compound; case; functional; remark; result
substitutional Al impurity at a lattice site 3.8 Å beneath the (100) surface of Ir; -; rev-vdW-DF2; "this method missed its lab check on pure metals; the real surface reconstructs, unlike this one"; substitution energy (Al taken from solid Al, Ir returned to solid Ir) -1.26 eV
Br replacing one Ni atom at a depth of 3.8 Å in Ni-terminated δ-Ni₂Si(100); b < a < c setting, Br relaxes off-site; RPBE on rescaled rev-vdW-DF2 geometries; "the same calculation in rev-vdW-DF2 missed its lab check on pure metals; the clean slab may be magnetic"; substitution energy (Br taken from gaseous HBr minus ½ H2, Ni returned to ferromagnetic solid Ni) 5.03 eV
Zn in place of one Sc atom 4.9 Å below the Al/Sc-terminated Al3Sc(111) surface; -; r2SCAN+rVV10 on rescaled rev-vdW-DF2 geometries; the same calculation in rev-vdW-DF2 missed its lab check on pure metals; substitution energy (Zn taken from solid Zn, Sc returned to solid Sc) 3.00 eV
Ge in place of one Sc atom 4.8 Å below the Sc-terminated ScSi(010) surface; axes c < a < b; rev-vdW-DF2; "this method missed its lab check on pure metals; run without spin, though it may be magnetic"; substitution energy (Ge taken from solid Ge, Sc returned to solid Sc) 3.13 eV